baddeleyite-type HfO2, Sc-Ba pair (Sc_Hf–Ba_Hf) by HSE06 hybrid DFT => metastable transition level above valence band (-2/-3) 2.09 eV, metastable transition level below conduction band (-2/-3) 3.60 eV